r2SCAN+rVV10 run on OH-terminated α-cristobalite SiO2(101), 4.9 single SiOH/nm², reaction O-SiH3* + N2O → O-SiH2(OH)* + N2 (oxidant's insertion; following O-H* + SiH3(NiPr2) → O-SiH3* + HNiPr2; the grafted Si is bonded to one O of the surface), 1.63 nm² supercell (remark: not checked against measurements) finished: activation energy from the adsorbed state = 2.05 eV, ΔE‡ measured from the infinitely separated reactants = 1.76 eV, reverse barrier from the adsorbed products = 5.99 eV, overall energy barrier including desorption (largest rise from any state to a later one) = 2.05 eV
RPBE//r2SCAN+rVV10 run on H-terminated Si(110) except at the reaction site, reaction SiH2Cl2(g) → SiHCl2* + H* (dissociative adsorption) at two bonded surface atoms (bare Si and bare Si), 1.25 nm² supercell (remark: r2SCAN+rVV10 missed its lab check on barriers) finished: activation energy from the adsorbed state = 0.36 eV, ΔE‡ measured from the infinitely separated reactants = 0.60 eV, backward reaction barrier = 2.14 eV, overall energy barrier (largest rise from any state to a later one) = 0.60 eV